First-principles data

r2SCAN run on tetragonal V₃CrPd₁₂ (P4/mmm, #123) finished: maximum sphere-projected spin moment = 3.51 μB
r2SCAN run on monoclinic TaMn₂Pd₈ (C2/m, #12) finished: maximum sphere-projected spin moment = 4.14 μB
r2SCAN run on hexagonal WMnP₂ (P6₃/mmc, #194) finished: maximum sphere-projected spin moment = 2.72 μB, splitting between spin-up and spin-down bands averaged over the top 1 eV of filled states = 0.048 eV, avg. spin splitting (CBM to CBM + 1 eV) = 0.043 eV, max. current spin polarization P_max = 0.0 %, energy by which the best altermagnetic configuration is favored over the best non-altermagnetic one = 17 meV per magnetic atom
r2SCAN run on rhombohedral Sr₂CaRh₃O₈ (R3m, #160) finished: maximum sphere-projected spin moment = 0.17 μB
r2SCAN+rVV10 run on tetragonal CsEuI₃ (P4/mbm, #127) finished: maximum sphere-projected spin moment = 6.93 μB, energy by which the best altermagnetic configuration is favored over the best non-altermagnetic one = -0.9 meV per magnetic atom
r2SCAN+U+rVV10 run on monoclinic K₃NaFeCl₆ (C2/m, #12) finished: maximum sphere-projected spin moment = 3.62 μB
r2SCAN+U+rVV10 run on tetragonal KAgMnI₄ (I4̄, #82) finished: maximum sphere-projected spin moment = 4.56 μB
r2SCAN run on orthorhombic ZrMnB₄ (Pbam, #55) finished: maximum sphere-projected spin moment = 1.83 μB, energy by which the best altermagnetic configuration is favored over the best non-altermagnetic one = -18 meV per magnetic atom